Computed values

formula	symmetry	case	method	remark	result
gaseous BBr3(NCMe)	-	name: (acetonitrile)tribromoboron	binary-encounter-Bethe (BEB) theory on G0W0 levels//ωB97X-D3(BJ)	not checked against measurements	k_iz (Maxwellian, T_e = 2 eV) 1e-15 m³/s; k_iz (Maxwellian, T_e = 3 eV) 7.2e-15 m³/s; k_iz (Maxwellian, T_e = 5 eV) 4.1e-14 m³/s; k_iz (Maxwellian, T_e = 10 eV) 1.8e-13 m³/s
monoclinic HfO2(-111), initially bare, with O replaced by S at 0.8 per nm²	-	recoil ejection of S from the surface, outermost S atom with 3 S-Hf bonds to the surface, 8.819 eV recoil along the outward surface normal, 1.31 nm² cell, 0 K, single trajectory	r2SCAN molecular dynamics	-	normal kinetic energy of the S atom at 91.91 fs 0.86 eV
surface step SiH3N(CH3)2(ads) → N(CH3)2(ads) + SiH3(ads) on Ni/Si-terminated NiSi(111) with a preadsorbed PF3 coverage of 2.6 nm⁻²	-	supercell area of 1.16 nm²	optB88-vdW//rev-vdW-DF2	the same calculation in rev-vdW-DF2 missed its lab check on clean surfaces' barriers; the saddle has no imaginary mode on a rigid slab; the layer rearranges into a higher form than its reference, and a lower one may exist	energy of the activated complex relative to the reactant in the gas phase -1.00 eV
ferroelectric LiNbO3	R3c	Ba on Li's site	r2SCAN meta-GGA	-	shortest Ba–O bond length, q = +1 2.38 Å; off-center displacement of Ba (charge state +1) 0.58 Å
product complex of the gas-phase protolysis YCp3 + HCOOH → Y(HCOO)Cp2 + CpH	-	spin multiplicity 1	PW6B95-D3(BJ)//ωB97X-D3(BJ)	not checked against measurements	ΔH(298 K) relative to separated reactants -106.2 kJ/mol
amorphous 2:1:3 indium-gallium-zinc oxide	-	O atom (of a hydroxyl; neighbours Zn at 1.97 Å (which has 4 O), Zn at 1.97 Å (4 O), Zn at 2.10 Å (4 O); H at 0.986 Å; 0.99 Å from the defect) at interstitial H (charge +1; as a hydroxyl; nearest metals Zn at 2.4 Å, Zn at 2.5 Å, Zn at 2.6 Å, Ga at 2.9 Å and Zn at 3.2 Å), 1 eV line broadening, absolute energy scale set by the measured peak of ZnO	r2SCAN with a full core hole	such values missed their lab check; a learned potential made the glass; includes a lasting rearrangement of the glass	oxygen K-edge XAS onset (0.25 Mb cross-section threshold) 534.24 eV; O K-edge absorption centroid position in the 528–548 eV window 539.51 eV; X-ray energy at which the O K-edge absorption has its only peak 537.1 eV
hydroxylated α-Al2O3(1-102) (4.1 terminal OH/nm², 4.1 bridging OH/nm²)	-	surface Al atom (bonded to 5 O, and to C of the adsorbate; 1.6 Å below the adsorbate-free surface's top heavy atom) beside reacted AlMe3 (split into C2H6Al (on Al and O) and CH3 (on Al)), at a coverage of 0.82/nm²	HSE06 ΔSCF on r2SCAN+rVV10 geometries	its lab check passed, but had no case like this; its calibration, in a metal, may not carry over; other products may be lower	Al 2p3/2 binding energy (referenced to the vacuum level of the adsorbate-free surface, calibrated to one measured line) 79.24 eV
amorphous 10:1:1 indium-gallium-zinc oxide	-	H atom (neighbours In at 1.80 Å (which has 4 O), In at 2.12 Å (5 O); nearest O at 2.27 and 2.66 Å) at an O vacancy with one H 3.1 Å away (charge -1; as H on metal; the missing O was bonded to 4 In; the metals nearest to the vacant site are In at 1.7 Å, In at 1.9 Å, In at 2.2 Å, In at 3.1 Å and In at 3.7 Å)	LAK on r2SCAN geometries	such values missed their lab check, which had only other elements; a learned potential made the glass; it may ionize in a larger cell; metals trap two of the electrons, and in HSE06 such forms are almost never as stable as charge +1	²H quadrupole coupling constant C_Q 0.067 MHz; asymmetry parameter of the nuclear quadrupole interaction 0.10
clean Si0.5Ge0.5(100) p(2×2) with asymmetric dimers	-	etch step PF3(g) → F (on 1 Si) + PF2 (on 1 Ge) (PF3 breaking its P-F bond), cell area 1.22 nm²	transition-state theory on RPBE//r2SCAN+rVV10	not checked against measurements; a higher saddle may lie on the way; one random arrangement of the alloy	log10(r/s⁻¹) for barrier crossing per vacant site from the gas at 1 Torr and 25 °C -7.2; log10(r/s⁻¹) for barrier crossing per vacant site from the gas at 1 Torr and 250 °C -3.5; log10(r/s⁻¹) for barrier crossing per vacant site from the gas at 1 Torr and 600 °C -1.3; log10 k (k in s⁻¹, reaction from the adsorbed state, 25 °C) 2.5
an isolated pair of neutral Hf and Tl atoms	-	lowest electronic state found, spin-unrestricted	scalar-relativistic MP2	unlike r2SCAN's	number of excess majority-spin electrons at a distance of 2.6 Å 1
amorphous 2:3:1 indium-gallium-zinc oxide	-	Ga atom (bonded to 4 O; 3.70 Å from the defect) at interstitial H (charge +1; as a hydroxyl; nearest metals Ga at 2.5 Å, In at 2.7 Å, In at 2.9 Å, Zn at 3.1 Å and Ga at 3.1 Å)	r2SCAN meta-GGA	such values missed their lab check; a learned potential made the glass	⁷¹Ga QCC (C_Q) -13.5 MHz; asymmetry parameter of the nuclear quadrupole interaction 0.25
Hf on Si's site near the interface of monoclinic HfO2(001) on amorphous SiO2	-	1.6 Å into the amorphous SiO2 from interface 2, at a site bonded to 4 O, Fermi level at the VBM of monoclinic HfO2, against hcp Hf and Si	r2SCAN meta-GGA	one site in one model; includes a wider rearrangement of the stack; its depth differs with its charge; not checked against measurements	defect formation energy in charge state +1 0.88 eV